Simulation summary

H-terminated Si(100)-(2×1) (one H per dimer atom), recoil ejection of SiH from the surface, whole SiH group kicked along the outward surface normal, 3 Si–Si bonds to the surface, group's Si atom 1.39 Å below the topmost atom, 1.18 nm² cell, 0 K; r2SCAN molecular dynamics (remark: this method missed its lab check on differences between elements' cohesive energies); min. recoil energy required for ejection: 9.39 eV; recoil threshold energy normalised by the frozen-atom removal energy: 1.32